Computed values

DFT-r2SCAN gives Y4ScAg5 in P4/mmm a perceptual lightness L* of 70, a CIELAB a* of 7, a yellowness (b*) of 6 and a CIELAB chroma of 9.
DFT-r2SCAN predicts that AlNiMgLa in Cmc2_1, orthorhombic has a n(La 5d) per atom summed over filled states of 2.6, a mean energy of the filled lanthanum 5d states measured from the Fermi level of -2.30 eV, a n(La 4f) per atom summed over filled states of 0.2, a mean energy of the filled lanthanum 4f states measured from the Fermi level of -1.57 eV, a n(Ni 3d) per atom summed over filled states of 8.9 and a mean energy of the filled nickel 3d states measured from the Fermi level of -2.05 eV.
DFT-HSE06 gives W2LuKO8 in C2/c, monoclinic a calculated electronic band gap of 5.07 eV.
DFT-r2SCAN gives Ga2Ni4TiSc in P-6m2, hexagonal an unscreened free-carrier plasma energy ħω_p of 4.10 eV, a smallest principal Drude plasma energy ħω_p of 2.87 eV, an energy of the lowest-lying plasmon of 14.54 eV, a total solar absorptance of an opaque surface of 43 %, a visible light transmission (VLT) through a 10 nm film of 22 % and a hyperbolic spectral bandwidth Δ(ħω) of 0.00 eV.
DFT-r2SCAN predicts that Ca6EuO17P4 in R-3m, rhombohedral has a spontaneous magnetization of 0.23 T.
DFT-r2SCAN gives BaO2 in P2_1/c, monoclinic a mean Ba Bader volume of 24.3 Å3 and a mean O Bader volume of 14.2 Å3.
DFT-r2SCAN predicts that K3ReClF6 in P4/mbm has a minimum Re–F interatomic distance of 1.96 angstrom, a minimum K–F interatomic distance of 2.86 angstrom and a minimum K–Cl interatomic distance of 3.00 angstrom.
DFT-r2SCAN predicts that IrSr3Rb3O8 in R-3m, rhombohedral has an average Rb Bader charge of 0.83 e, an average Sr Bader charge of 1.58 e, an average Ir Bader charge of 2.33 e and an average O Bader charge of -1.19 e.
DFT-r2SCAN gives La3Ag4Ga4 in Immm a mean La Bader volume of 23.6 Å3, a mean Ag Bader volume of 23.5 Å3 and a mean Ga Bader volume of 21.8 Å3.
DFT-r2SCAN gives Mg2Li3BrO6 in C2/m, monoclinic a CBM effective mass of 1.30 m_e.
r2SCAN+rVV10 gives FrKI2 in R-3m a minimum K–I interatomic distance of 3.54 angstrom and a minimum Fr–I interatomic distance of 3.87 angstrom.
r2SCAN+rVV10 predicts that WTe2I in Pmmn, orthorhombic has a calculated electronic band gap of 0.00 eV.